Calculated properties

Formula & Theory & Remark & Base-10 logarithm of the desorption rate constant in s⁻¹ at 200 °C & Base-10 logarithm of the desorption rate constant in s⁻¹ at 300 °C & Base-10 logarithm of the desorption rate constant in s⁻¹ at 400 °C \\
\hline
Al(N(CH3)2)Cl2 adsorbed on Al/Cu-terminated η2-CuAl(001) (axes b < c < a) & detailed balance with unit sticking on rev-vdW-DF2 & this method missed its lab check on binding energies & -9.1 & -4.4 & -1.1 \\